Simulation summary

HSE06 hybrid DFT run on diamond cubic silicon [Fd-3m, cubic], gallium substitutional paired with a bismuth substitutional (Ga_Si–Bi_Si), most favourable atomic arrangement for each defect charge finished: lowest eigenvalue of the elastic dipole tensor in charge state 0 (positive for lattice expansion) = 10.8 eV, intermediate principal elastic dipole component, charge 0 (sign convention: positive = expansive) = 11.1 eV, highest principal component of the elastic dipole tensor, P_max (charge state 0, positive for expansion of the host) = 11.1 eV
DD-r²SCAN run on hexagonal lanthana [P-3m1, trigonal], substitutional zirconium impurity at the lanthanum site paired with a substitutional hafnium impurity at the lanthanum site (Zr_La–Hf_La), most favourable atomic arrangement for each defect charge (remark: not checked against measurements) finished: lowest eigenvalue of the elastic dipole tensor in charge state 0 (positive for lattice expansion) = -17.2 eV, intermediate principal elastic dipole component, charge 0 (sign convention: positive = expansive) = -6.0 eV, highest principal component of the elastic dipole tensor, P_max (charge state 0, positive for expansion of the host) = -0.9 eV